Simulation summary

CrB-type scandium monosilicide, (001) slab, 7.3 Å thick | PBE (remark: doubtful: it includes the strain energy of another functional's geometry) | specific surface energy: 1.39 J m⁻²
Ca2Pd3Ge (No. 166), neutral antisite Ca on the Ge sublattice (Ca_Ge), 24 atoms per supercell | r²SCAN | avg. 1NN radial relaxation around the defect (+ outward, − inward): 0.105 angstrom | maximum displacement of a host atom from its unrelaxed position: 0.119 angstrom